Simulation summary

Compound  Symmetry  Method  Result
β-CsCoO2  -  r2SCAN+U  volumetric mass density 4.81 g/cc; ΔE vs. competing phases -24 meV/atom
LiV2O4  P2/m  DFT-r2SCAN  total magnetic moment per atom 0.43 μ_B/atom
BaNi2Sn2  C2/m, #12  DFT-r2SCAN  cell volume per atom 23.3 Å^3/atom
V3Fe4Cu  Cmmm, #65  DFT-r2SCAN  ΔE_f 0.01 eV/atom